Calculated properties

Ni6GeSi (space group P4/mmm), neutral Ni-on-Ge antisite, 32-atom cell by PBEsol => net magnetic moment of the simulation cell (spin only) 3.486 Bohr magnetons, largest local magnetic moment (spin contribution) 0.665 Bohr magnetons